At the ωB97X-D3(BJ) level, the TaCl₅ + GeH₄ → TaHCl₄ + GeH₃Cl ligand-exchange transition state in the gas phase (singlet-state reaction) shows a breaking Ta–Cl bond length of 2.51 angstrom, a breaking-bond Ta-Cl MBO of 0.62, a breaking Ge–H bond length of 1.82 angstrom, a breaking-bond Ge-H MBO of 0.34, a length of the forming Ta–H bond of 1.83 angstrom and a MBO(Ta···H) for the bond being formed of 0.54. According to ωB97X-D3(BJ), the reactant-side complex (gas-phase ligand exchange, TaHCl₄ + AlH₃ → TaH₂Cl₃ + AlH₂Cl) (calculated as a singlet) has a r(Ta–Cl) of the scissile bond of 2.30 angstrom, a Ta–Cl Mayer BO (bond cleaved in the reaction) of 1.21, a r(Al–H) of the scissile bond of 1.72 angstrom, an Al–H Mayer BO (bond cleaved in the reaction) of 0.41, a Ta–H distance (bond formed in the reaction) of 1.90 angstrom and a Mayer bond order of the new Ta–H bond made by the reaction of 0.50. According to ωB97X-D3(BJ), the entrance-channel complex of the gas-phase TaCl₅ + GeH₃ → TaCl₄ + GeH₃Cl abstraction (calculated as a doublet) has a r(Ta–Cl) of the scissile bond of 2.34 angstrom, a Ta–Cl Mayer BO (bond cleaved in the reaction) of 1.07, a Ge–Cl distance (bond formed in the reaction) of 3.13 angstrom and a Mayer bond order of the new Ge–Cl bond made by the reaction of 0.07. At the ωB97X-D3(BJ) level, the first-order saddle point on the gas-phase protolysis pathway from Ta(CH₃)₃Cl₂ + CH₃SH to Ta(CH₃S)(CH₃)₃Cl + HCl (singlet-state reaction) shows a breaking Ta–Cl bond length of 3.03 angstrom, a breaking-bond Ta-Cl MBO of 0.29, a breaking H–S bond length of 1.87 angstrom, a breaking-bond H-S MBO of 0.24, a length of the forming Ta–S bond of 2.50 angstrom and a MBO(Ta···S) for the bond being formed of 0.89.